Simulation summary

1. Ag2Br2CdCl2 in #31: r²SCAN+rVV10 nearest neighbours (Cd–Cl) 2.50 Å, nearest neighbours (Ag–Cl) 2.53 Å, nearest neighbours (Cd–Br) 2.57 Å
2. Cu2MnS2Se2Sn in #5: r2SCAN meta-GGA nearest neighbours (Cu–S) 2.28 Å, nearest neighbours (Mn–S) 2.42 Å, nearest neighbours (Cu–Se) 2.44 Å, nearest neighbours (Sn–S) 2.46 Å
3. Br6Cu2Pu in #14: r²SCAN+U+rVV10 nearest neighbours (Cu–Br) 2.39 Å, nearest neighbours (Pu–Br) 2.76 Å
4. CuS3TeTl in #63: r2SCAN meta-GGA nearest neighbours (Cu–S) 2.29 Å, nearest neighbours (Te–S) 2.67 Å, nearest neighbours (Tl–S) 3.20 Å